Computed values

GaN, layered hexagonal, buckling suppressed by constraint, cation-site dopants Ca (4.17%) and Ta (2.08%), fully relaxed, single Ga$_{45}$Ca$_2$TaN$_{48}$ SQS
functional: r²SCAN+rVV10
effective coordination number of N: 3.6
average bond distance of N to its bonded neighbors: 1.955 Å

GaN (wurtzite), Zn content 8.33% and Si content 8.33% of cation sites, (0001) film, biaxial strain ε = -2%, one quasi-random cation arrangement in a Ga$_{40}$Zn$_4$Si$_4$N$_{48}$ cell
functional: r²SCAN+rVV10
effective coordination number of N: 3.8
average bond distance of N to its bonded neighbors: 1.904 Å

AlN (wurtzite), Zn content 16.7% and Hf content 16.7% of cation sites, (0001) film, biaxial strain ε = +1%, one quasi-random cation arrangement in an Al$_{32}$Zn$_8$Hf$_8$N$_{48}$ cell
functional: r²SCAN+rVV10
effective coordination number of N: 3.8
average bond distance of N to its bonded neighbors: 1.943 Å

AlN (wurtzite), Mg content 12.5% and Ti content 12.5% of cation sites, fully relaxed, single Al$_{36}$Mg$_6$Ti$_6$N$_{48}$ SQS
functional: r²SCAN+rVV10
effective coordination number of N: 3.9
average bond distance of N to its bonded neighbors: 1.908 Å

GaN, layered hexagonal, buckling suppressed by constraint, cation-site dopants Mg (8.33%) and Nb (4.17%), fully relaxed, single Ga$_{42}$Mg$_4$Nb$_2$N$_{48}$ SQS
functional: r²SCAN+rVV10
effective coordination number of N: 3.7
average bond distance of N to its bonded neighbors: 1.958 Å

AlN (wurtzite), In content 4.17% and Y content 4.17% of cation sites, fully relaxed, single Al$_{44}$In$_2$Y$_2$N$_{48}$ SQS
functional: r²SCAN+rVV10
effective coordination number of N: 3.9
average bond distance of N to its bonded neighbors: 1.905 Å

GaN (wurtzite), Ca content 16.7% and Si content 16.7% of cation sites, (0001) film, biaxial strain ε = -2%, one quasi-random cation arrangement in a Ga$_{32}$Ca$_8$Si$_8$N$_{48}$ cell
functional: r²SCAN+rVV10
effective coordination number of N: 3.3
average bond distance of N to its bonded neighbors: 1.890 Å

zinc blende AlN co-doped with 4.17% Mg and 4.17% Si on the cation sites, fully relaxed, single Al$_{44}$Mg$_2$Si$_2$N$_{48}$ SQS
functional: r²SCAN+rVV10
effective coordination number of N: 3.9
average bond distance of N to its bonded neighbors: 1.886 Å

wurtzite AlN co-doped with 12.5% Mg and 12.5% Hf on the cation sublattice, with the dopants restricted to every other basal plane, no external stress, supercell composition Al$_{36}$Mg$_6$Hf$_6$N$_{48}$
functional: r²SCAN+rVV10
effective coordination number of N: 3.9
average bond distance of N to its bonded neighbors: 1.929 Å

AlN (wurtzite), Mg content 16.7% and Si content 16.7% of cation sites, (0001) film, biaxial strain ε = +3%, one quasi-random cation arrangement in an Al$_{32}$Mg$_8$Si$_8$N$_{48}$ cell
functional: r²SCAN+rVV10
effective coordination number of N: 3.6
average bond distance of N to its bonded neighbors: 1.893 Å

h-BN-like Al$_{0.67}$Sc$_{0.33}$N with 6.25% Hf and 2.08% compensating vacancies on the cation sublattice, constrained to be planar, fully relaxed, single Al$_{28}$Sc$_{16}$Hf$_3$N$_{48}$ SQS
functional: r²SCAN+rVV10
effective coordination number of N: 4.4
average bond distance of N to its bonded neighbors: 2.025 Å

zinc blende GaN co-doped with 16.7% Be and 16.7% Sn on the cation sites, fully relaxed, single Ga$_{32}$Be$_8$Sn$_8$N$_{48}$ SQS
functional: r²SCAN+rVV10
effective coordination number of N: 3.9
average bond distance of N to its bonded neighbors: 1.935 Å

GaN (wurtzite), Zn content 8.33% and Ti content 8.33% of cation sites, fully relaxed, single Ga$_{40}$Zn$_4$Ti$_4$N$_{48}$ SQS
functional: r²SCAN+rVV10
effective coordination number of N: 4.0
average bond distance of N to its bonded neighbors: 1.948 Å

AlN (wurtzite), Ga content 8.33% and Lu content 8.33% of cation sites, fully relaxed, single Al$_{40}$Ga$_4$Lu$_4$N$_{48}$ SQS
functional: r²SCAN+rVV10
effective coordination number of N: 3.9
average bond distance of N to its bonded neighbors: 1.910 Å

AlN (wurtzite), Ca content 16.7% and Si content 16.7% of cation sites, (0001) film, biaxial strain ε = +2%, one quasi-random cation arrangement in an Al$_{32}$Ca$_8$Si$_8$N$_{48}$ cell
functional: r²SCAN+rVV10
effective coordination number of N: 3.3
average bond distance of N to its bonded neighbors: 1.884 Å

AlN (wurtzite), Ca content 4.17% and Ti content 4.17% of cation sites, fully relaxed, single Al$_{44}$Ca$_2$Ti$_2$N$_{48}$ SQS
functional: r²SCAN+rVV10
effective coordination number of N: 3.9
average bond distance of N to its bonded neighbors: 1.897 Å